{"compound": "sandwich of non-crystalline SiO₂ between TiN(001) slabs (oxygen content raised by 1.7 atoms per nm²)", "system": "La on Si's site (2.9 Å into the amorphous SiO2 from the electrode's outer plane; nearest its centre are La at 0.0 Å, O at 2.2 Å and O at 2.3 Å) in a stack", "method": "PBEsol on r2SCAN geometries", "remark": "atoms' shifts narrowly missed their lab check; one small model of the interface; atoms move off their sites", "defect-induced initial-state O 1s CLS of a single atom at 2.2 Å from the centre of the defect [eV]": -1.15, "defect-induced initial-state O 1s CLS of a single atom at 2.3 Å from the centre of the defect [eV]": -1.05, "defect-induced initial-state O 1s CLS of a single atom at 2.5 Å from the centre of the defect [eV]": 0.73, "defect-induced initial-state N 1s CLS of a single atom at 2.9 Å from the centre of the defect [eV]": 0.31, "defect-induced chemical shift of the oxygen 1s binding energy (initial state, one atom, lower-valued of 2 environments at 3.3 Å from the defect centre) [eV]": 0.52, "defect-induced O 1s core-level binding energy shift (initial-state approximation, single atom at 3.3 Å from the defect centre, higher-valued of 2 groups there) [eV]": 0.59}
{"compound": "HfO₂/SiO₂ bilayer on (001) silicon", "system": "O vacancy (charge 0; 2.5 Å into the amorphous SiO2 from the Si/SiO2 interface at the channel's lower face; nearest its centre are O at 2.0 Å, O at 2.4 Å and Si at 2.6 Å) in a stack", "method": "PBEsol on HSE06 geometries", "remark": "atoms' shifts narrowly missed their lab check; one small model of the interface; atoms move off their sites", "defect-induced initial-state O 1s CLS of a single atom at 3.4 Å from the centre of the defect [eV]": -0.05, "defect-induced chemical shift of the silicon 2p binding energy (initial state, one atom, lower-valued of 2 environments at 3.4 Å from the defect centre) [eV]": -0.20, "defect-induced Si 2p core-level binding energy shift (initial-state approximation, single atom at 3.4 Å from the defect centre, higher-valued of 2 groups there) [eV]": 0.02, "defect-induced initial-state O 1s CLS of a single atom at 3.8 Å from the centre of the defect [eV]": 0.03}
{"compound": "a-Al₂O₃/a-In₃GaZn₂O₈ stack", "system": "C on O's site with added H (charge +5; 0.7 Å into the amorphous In3GaZn2O8 from the interface; nearest its centre are O at 1.6 Å, C at 1.6 Å and H at 1.6 Å) in a stack", "method": "PBEsol on HSE06 geometries", "remark": "atoms' shifts narrowly missed their lab check; one small model of the interface; includes a wider rearrangement of the stack; an unsure alignment; atoms move off their sites", "defect-induced initial-state O 1s CLS of a single atom at 3.8 Å from the centre of the defect [eV]": 0.42, "defect-induced initial-state O 1s CLS of a single atom at 4.0 Å from the centre of the defect [eV]": 0.49, "defect-induced initial-state O 1s CLS of a single atom at 4.1 Å from the centre of the defect [eV]": 0.51, "defect-induced initial-state Al 2p CLS of a single atom at 4.4 Å from the centre of the defect [eV]": 1.13, "defect-induced initial-state O 1s CLS of a single atom at 4.4 Å from the centre of the defect [eV]": 0.57}
{"compound": "a-SiO₂/a-InGaZnO₄ stack", "system": "O vacancy with added N (charge +5; 0.9 Å into the amorphous InGaZnO4 from the interface; nearest its centre are N at 0.0 Å, O at 1.2 Å and O at 1.3 Å) in a stack", "method": "PBEsol on HSE06 geometries", "remark": "atoms' shifts narrowly missed their lab check; one small model of the interface; includes a wider rearrangement of the stack; an unsure alignment; atoms move off their sites", "defect-induced initial-state O 1s CLS of a single atom at 3.7 Å from the centre of the defect [eV]": 1.55, "defect-induced initial-state In 3d CLS of a single atom at 3.8 Å from the centre of the defect [eV]": 1.27, "defect-induced initial-state Ga 2p CLS of a single atom at 3.8 Å from the centre of the defect [eV]": 0.24, "defect-induced initial-state O 1s CLS of a single atom at 3.8 Å from the centre of the defect [eV]": 1.69}
{"compound": "a-Al₂O₃/a-InGaZn₄O₇ stack", "system": "O vacancy with 2 N in place of 2 O beside it (charge 0; 0.7 Å into the amorphous Al2O3 from the interface; nearest its centre are N at 1.0 Å, Al at 1.3 Å and Al at 1.7 Å) in a stack", "method": "PBEsol on HSE06 geometries", "remark": "atoms' shifts narrowly missed their lab check; one small model of the interface; includes a wider rearrangement of the stack; atoms move off their sites", "defect-induced initial-state O 1s CLS of a single atom at 4.6 Å from the centre of the defect [eV]": 0.57}
{"compound": "SiO₂ on the (110) surface of Si₀.₇₅Ge₀.₂₅ constrained in plane to the silicon lattice", "system": "Si dangling bond (backed by three Si, a centre of the Pb family) (charge -1; 0.5 Å into the Si0.75Ge0.25 from the interface; nearest its centre are Si at 0.0 Å, Si at 2.3 Å and Si at 2.3 Å) in a stack", "method": "PBEsol on HSE06 geometries", "remark": "atoms' shifts narrowly missed their lab check; one small model of the interface", "defect-induced initial-state O 1s CLS of a single atom at 3.6 Å from the centre of the defect [eV]": -0.29, "defect-induced initial-state Si 2p binding-energy shift averaged over 3 atoms 3.8 Å from the defect center (lower-valued of 2 site types at that distance) [eV]": -0.37, "defect-induced Si 2p core-level binding energy shift (initial-state approximation, single atom at 3.8 Å from the defect centre, higher-valued of 2 groups there) [eV]": -0.32, "defect-induced initial-state Ge 2p CLS of a single atom at 3.8 Å from the centre of the defect [eV]": -0.33, "defect-induced initial-state Si 2p CLS of a single atom at 3.9 Å from the centre of the defect [eV]": -0.30, "defect-induced initial-state O 1s CLS of a single atom at 3.9 Å from the centre of the defect [eV]": -0.31}
{"compound": "interface model of monoclinic HfO₂(001) on a-SiO₂", "system": "O vacancy with added 2 F (charge -2; 0.2 Å into the amorphous SiO2 from the interface; nearest its centre are F at 1.1 Å, F at 1.7 Å and O at 2.1 Å) in a stack", "method": "PBEsol on HSE06 geometries", "remark": "atoms' shifts narrowly missed their lab check; one small model of the interface; atoms move off their sites", "defect-induced initial-state O 1s CLS of a single atom at 2.1 Å from the centre of the defect [eV]": -1.04, "defect-induced initial-state Hf 4f CLS of a single atom at 2.2 Å from the centre of the defect [eV]": -0.70, "defect-induced initial-state Si 2p CLS of a single atom at 2.6 Å from the centre of the defect [eV]": -2.64, "defect-induced initial-state Hf 4f CLS of a single atom at 2.8 Å from the centre of the defect [eV]": -0.60, "defect-induced initial-state O 1s CLS of a single atom at 2.8 Å from the centre of the defect [eV]": -0.60, "defect-induced initial-state O 1s CLS of a single atom at 3.0 Å from the centre of the defect [eV]": -0.42}
{"compound": "Si(001)–SiO₂ interface", "system": "regular Si-Si bond with added F (charge -1; 0.3 Å into the amorphous SiO2 from the interface; nearest its centre are Si at 1.3 Å, Si at 1.7 Å and F at 1.9 Å) in a stack", "method": "PBEsol on HSE06 geometries", "remark": "atoms' shifts narrowly missed their lab check; one small model of the interface; the passivant doesn't stay bonded at the defect", "defect-induced initial-state O 1s CLS of a single atom at 3.7 Å from the centre of the defect [eV]": -0.80, "defect-induced initial-state Si 2p CLS of a single atom at 3.7 Å from the centre of the defect [eV]": -0.31, "defect-induced initial-state Si 2p CLS of a single atom at 4.0 Å from the centre of the defect [eV]": -0.54, "defect-induced initial-state Si 2p CLS of a single atom at 4.1 Å from the centre of the defect [eV]": -0.80, "defect-induced initial-state Si 2p CLS of a single atom at 4.2 Å from the centre of the defect [eV]": -0.36, "defect-induced initial-state Si 2p CLS of a single atom at 4.4 Å from the centre of the defect [eV]": -0.24}
{"compound": "a-HfO₂/a-In₃GaZn₂O₈ stack", "system": "O vacancy (charge +2; 4.0 Å into the amorphous In3GaZn2O8 from the interface; nearest its centre are O at 0.2 Å, In at 2.1 Å and In at 2.1 Å) in a stack", "method": "PBEsol on HSE06 geometries", "remark": "atoms' shifts narrowly missed their lab check; one small model of the interface; atoms move off their sites; the defect has rebonded away from its first site", "defect-induced initial-state O 1s CLS of a single atom at 0.2 Å from the centre of the defect [eV]": 1.34, "defect-induced chemical shift of the indium 3d binding energy (initial state, one atom, lower-valued of 2 environments at 2.1 Å from the defect centre) [eV]": 0.37, "defect-induced In 3d core-level binding energy shift (initial-state approximation, single atom at 2.1 Å from the defect centre, higher-valued of 2 groups there) [eV]": 0.47, "defect-induced initial-state Zn 2p CLS of a single atom at 2.1 Å from the centre of the defect [eV]": 0.82, "defect-induced initial-state In 3d CLS of a single atom at 2.2 Å from the centre of the defect [eV]": 0.43, "defect-induced initial-state O 1s CLS of a single atom at 2.7 Å from the centre of the defect [eV]": 0.47}